Calculated properties

| Compound | System | Functional | Remark | Segregation energy at the most stable site, relative to a substitutional site in bulk TiN (negative = favorable segregation) [eV] |
|---|---|---|---|---|
| Cl replacing N at the Σ5 [001] tilt boundary with symmetric (210) boundary planes in NaCl-structure TiN | Γ = 1/0.80 atoms/nm² | GGA-PBEsol | not checked against measurements; the solute relaxes over 1 Å off that site | -2.64 |